With r²SCAN+rVV10 with HSE06 band edges, we obtain for a Ge atom occupying an As lattice site in alpha-As2Te3 (on the 4i site with 6 Te neighbours at a mean 2.87 Å) (remark: spin-orbit coupling matters here, and is left out; this method missed its lab check) a transition level above valence band (+1/-1) of 0.12 eV and a transition level below conduction band (+1/-1) of 0.64 eV.